Simulation summary

[r2SCAN+U] TiVO4(001) (space group C2/m), top layer O, then O and Ti, from the bulk band edges: electron affinity χ = 4.61 eV
[DFT-r2SCAN] melilite-type Ba2ZnGe2O7(101), top layer O (out of GeO), then Ba, 2 O, Ge (out of GeO) and ZnO, from the bulk band edges: electron affinity χ = 1.97 eV
[DFT-r2SCAN] Ca4FeN4(011) (space group Ibca), top layer N, then a half-occupied layer of N, Ca, Fe, Ca, Ca, 2 N, 2 Ca and N, from the bulk band edges: electron affinity χ = 2.31 eV
[DFT-HSE06] GaNbO4 (space group C2/m), (100) surface, ending in O over Nb, from the bulk band edges: electron affinity χ = 5.86 eV
[DFT-HSE06] BaNi4O8(01-12) (space group R-3m), top layer O, then O and 2 Ni, from the bulk band edges: electron affinity χ = 5.28 eV
[r2SCAN+rVV10] CaSn2F6(001) (space group P-1), top layer F, then Sn, from the bulk band edges: electron affinity χ = 2.16 eV
[r2SCAN+U] Ti2Si2O7(001) (space group C2/m), top layer Si, then O, from the bulk band edges: electron affinity χ = 3.16 eV
[DFT-r2SCAN] pyrite-type ruthenium disulphide(100), top layer S, then Ru, from the bulk band edges: electron affinity χ = 4.54 eV
[DFT-HSE06] SiB3 (space group Imma), (110) surface, ending in half a plane of B over Si and 2 B, from the bulk band edges: electron affinity χ = 3.38 eV
[DFT-r2SCAN] InAl3P4 (space group P-43m), (100) surface, ending in In (out of InAl) over 2 P, from the bulk band edges: electron affinity χ = 2.93 eV
[DFT-HSE06] CuZn2GaTe4(101) (space group I-42m), top layer a half-occupied layer of Cu, then Te, from the bulk band edges: electron affinity χ = 3.53 eV
[DFT-r2SCAN] ordered ZnGeAs0.5P1.5(100) (space group C2), top layer a half-occupied layer of AsP, then ZnGe, from the bulk band edges: electron affinity χ = 4.04 eV